DFT results

crystal  space group  theory  heat of formation [eV atom⁻¹]
Ni3Sn-type Ti3In  -  PET-OMAD-S (machine-learned potential)  -0.17
tetragonal MgHf2Zr  No. 99  LDA  0.02
NbRuNiAl  F-43m  r²SCAN  -0.48
orthorhombic SrB2O4  No. 66  HSE  -2.74
monoclinic TlAsF4  No. 5  SevenNet-l3i5 (machine-learned potential)  -2.11
tetragonal YZrZn2  No. 123  optB86b-vdW  -0.32
monoclinic Ba2LaTaO6  No. 14  r²SCAN  -3.38
monoclinic Mg2Ag4Si2SeS7  No. 6  GGA-PBEsol  -0.64